First-principles data

DFT-LDA gives Sc₃HfZr₂Ni₆ in C2/m, no. 12 (remark: doubtful: it includes the strain energy of another functional's geometry) an alloy formation enthalpy from the P4/mmm parent compounds ScZrNi₂ and ScHfNi₂ of -0.539 meV atom⁻¹.